First-principles data

Y3Ge2 (101) surface (P4/mbm, #127), 7.3 Å film by AM05 -> DOS near E_F (about ±0.2 eV) 0.999 states/eV per atom
Mo2V (Cmcm, #63) by LDA -> DOS near E_F (about ±0.2 eV) 0.552 states/eV per atom
SnHgYb (P63mc, #186) by r2SCAN (remark: doubtful) -> DOS near E_F (about ±0.2 eV) 0.134 states/eV per atom
Ni2Hf2Mg, slab cut parallel to the (100) plane, about 7 Å thick (on the ordered crystal's own axes), with Ti for the outermost Hf by PBEsol -> DOS near E_F (about ±0.2 eV) 1.002 states/eV per atom, near-E_F spin polarization 5.84 %, maximum site-projected spin moment 0.128 μB
CuMoTi2 (110) surface (Fm-3m, #225), 8.7 Å film by LDA -> DOS near E_F (about ±0.2 eV) 1.030 states/eV per atom
FeTi4 (100) surface (I4/m, #87), 3.5 Å film by PBEsol -> DOS near E_F (about ±0.2 eV) 1.236 states/eV per atom
TaSn, (001) film, about 11 Å thick by LDA -> DOS near E_F (about ±0.2 eV) 0.460 states/eV per atom
InNiNb4C2 (11-20) surface (P-6m2, #187), 7.8 Å film by SG4 -> DOS near E_F (about ±0.2 eV) 0.565 states/eV per atom
W4TaTi3 (100) surface (Cmm2, #35), 6.3 Å film by PBEsol -> DOS near E_F (about ±0.2 eV) 1.397 states/eV per atom
FeMnS3 (P21/m, #11) by HSE06 -> DOS near E_F (about ±0.2 eV) 0.245 states/eV per atom, near-E_F spin polarization 73.33 %, maximum site-projected spin moment 3.531 μB
Ga2Rh3V (P4/mmm, #123) by PBEsol -> DOS near E_F (about ±0.2 eV) 0.503 states/eV per atom, shear modulus (VRH average) 99.00 GPa, VRH-averaged elastic modulus E 259.6 GPa, C11 386.4 GPa, C12 116.9 GPa, C13 188.6 GPa
Pt3Ti (100) surface (I4/mmm, #139), 3.9 Å film by r2SCAN -> DOS near E_F (about ±0.2 eV) 0.755 states/eV per atom
marcasite-type ruthenium dinitride by PBEsol -> DOS near E_F (about ±0.2 eV) 0.379 states/eV per atom
SnV (I4/mmm, #139) by rMGGAC -> DOS near E_F (about ±0.2 eV) 0.784 states/eV per atom, average Fermi velocity 3.065 10⁵ m/s
InBa2Te4 (100) surface (P21/m, #11), 7.8 Å film by PBEsol -> DOS near E_F (about ±0.2 eV) 0.097 states/eV per atom
Ag2Pd (001) surface (I4/mmm, #139), 17.8 Å film by SCAN+rVV10 -> DOS near E_F (about ±0.2 eV) 0.344 states/eV per atom
Cu2La2O5 (010) surface (Pbam, #55), 5.2 Å film by TM -> DOS near E_F (about ±0.2 eV) 0.321 states/eV per atom
Al2Cu3Ag2 (001) surface (C2/m, #12), 20.8 Å film by PBEsol -> DOS near E_F (about ±0.2 eV) 0.284 states/eV per atom
Pt8Ge (I4/mmm, #139) by r2SCAN -> DOS near E_F (about ±0.2 eV) 0.967 states/eV per atom
WIr, (110) film, about 8 Å thick ({100} on the underlying cubic axes), with Ni for the outermost Ir by PBEsol -> DOS near E_F (about ±0.2 eV) 0.732 states/eV per atom
Ti5Co (P63/mmc), (10-10) surface, 9.4 Å film by BEEF-vdW -> DOS near E_F (about ±0.2 eV) 1.205 states/eV per atom
Ru2CoNi (R-3m), (11-20) surface, 7.8 Å film by r2SCAN -> DOS near E_F (about ±0.2 eV) 1.142 states/eV per atom, near-E_F spin polarization -9.70 %, maximum site-projected spin moment 1.988 μB
GaPtGe (110) surface (F-43m, #216), 6.3 Å film by r2SCAN (remark: doubtful) -> DOS near E_F (about ±0.2 eV) 0.327 states/eV per atom
V2Ti2O7 (C2/m), (010) surface, 12.8 Å film by PBEsol -> DOS near E_F (about ±0.2 eV) 0.553 states/eV per atom, near-E_F spin polarization 95.68 %, maximum site-projected spin moment 1.598 μB